DFT results

BaLa4Si3O13 (P63), temperature: 300 by HSE06 hybrid DFT => largest principal value of the lattice thermal conductivity tensor at 300 K (HSE06) 1.48 W/m·K, average isotopically pure lattice thermal conductivity at 300 K (BTE, HSE06) 1.47 W/m·K, 4-phonon scattering normalised by total scattering for heat-transporting modes at 300 K (phonon Boltzmann equation, HSE06 hybrid DFT) 20.1 %, phonon mean free path at 50% cumulative lattice thermal conductivity at 300 K (BTE, HSE06) 18.8 nm, κ<sub>lat</sub> (a axis, 300 K, HSE06 BTE) 1.45 W/m·K, lattice thermal conductivity κ<sub>b</sub> at 300 K from HSE06 BTE calculations 1.45 W/m·K
tetragonal Ag1 Mg4 O12 V3 (I-42d, No. 122), temperature: 300 by HSE06 hybrid DFT => largest principal value of the lattice thermal conductivity tensor at 300 K (HSE06) 2.94 W/m·K, average isotopically pure lattice thermal conductivity at 300 K (BTE, HSE06) 2.67 W/m·K, 4-phonon scattering normalised by total scattering for heat-transporting modes at 300 K (phonon Boltzmann equation, HSE06 hybrid DFT) 7.4 %, phonon mean free path at 50% cumulative lattice thermal conductivity at 300 K (BTE, HSE06) 23.0 nm, κ<sub>lat</sub> (a axis, 300 K, HSE06 BTE) 2.94 W/m·K, lattice thermal conductivity κ<sub>b</sub> at 300 K from HSE06 BTE calculations 2.94 W/m·K
langasite-type La<sub>3</sub>Ga<sub>5</sub>HfO<sub>14</sub>, temperature: 300 by HSE06 hybrid DFT => largest principal value of the lattice thermal conductivity tensor at 300 K (HSE06) 1.20 W/m·K, average isotopically pure lattice thermal conductivity at 300 K (BTE, HSE06) 1.03 W/m·K, 4-phonon scattering normalised by total scattering for heat-transporting modes at 300 K (phonon Boltzmann equation, HSE06 hybrid DFT) 20.1 %, phonon mean free path at 50% cumulative lattice thermal conductivity at 300 K (BTE, HSE06) 1.0 nm, κ<sub>lat</sub> (a axis, 300 K, HSE06 BTE) 0.94 W/m·K, lattice thermal conductivity κ<sub>b</sub> at 300 K from HSE06 BTE calculations 0.94 W/m·K
BaSrScGaO5 (C2), temperature: 300 by HSE06 hybrid DFT => largest principal value of the lattice thermal conductivity tensor at 300 K (HSE06) 3.00 W/m·K, average isotopically pure lattice thermal conductivity at 300 K (BTE, HSE06) 2.70 W/m·K, 4-phonon scattering normalised by total scattering for heat-transporting modes at 300 K (phonon Boltzmann equation, HSE06 hybrid DFT) 6.6 %, phonon mean free path at 50% cumulative lattice thermal conductivity at 300 K (BTE, HSE06) 48.3 nm, κ<sub>lat</sub> (a axis, 300 K, HSE06 BTE) 2.76 W/m·K, lattice thermal conductivity κ<sub>b</sub> at 300 K from HSE06 BTE calculations 3.00 W/m·K